First-principles data

Experiment gives ZnSe (F-43m) a band gap of 2.58 eV (298 K, direct). According to vdW-DF3-opt2, ZnSe (zinc selenide) in P4₂/mnm has a calculated E_gap of 1.34 eV.

According to HISS, Sc₄TiVNi₆ intermetallic in C2/m (at 5 gigapascals) has a calculated E_gap of 0.00 eV.

According to GFN1-xTB (tight binding), B₄PAs₂Sb in R3m (biaxially strained by -0.5% in the (112̄0) plane) has a calculated E_gap of 0.81 eV.

At the r2SCAN level, Mg7Sb in P-6m2 shows a calculated E_gap of 0.00 eV.

According to HSE06+D3(BJ), InAlSe₂Te in Cm (biaxially strained by +1.6% in the (001) plane) (remark: doubtful: the gap is so narrow that the bands may be crossed or inverted) has a calculated E_gap of 0.08 eV.

At the HSEsol+SOC level, Ga₂Al₄N₅P in P3m1 (+2.25% (112̄0) biaxial strain, out-of-plane dimension fixed) shows a calculated E_gap of 0.00 eV.

According to optB88-vdW, Cr₂Ir intermetallic in Cmcm has a calculated E_gap of 0.00 eV.

According to GW (G0W0@HSE06), RbBa₂TaO₅ (rubidium barium tantalum oxide) in Immm (biaxially strained by +1.6% in the (010) plane) has a calculated E_gap of 4.89 eV.

Measurements on Ag3Sb (phase not stated) find a band gap of 0 eV (metallic, no gap). According to HSE06, Ag3Sb in Pmmn has a calculated E_gap of 0.00 eV.

According to rSCAN, Ru2Rh in P-6m2 has a calculated E_gap of 0.00 eV.

According to LC-ωPBE, GaBNAs in P-6m2 (-2% biaxial strain in the (0001) plane) has a calculated E_gap of 4.09 eV.

According to SCAN+rVV10, BaScSiF in P4/nmm has a calculated E_gap of 0.88 eV.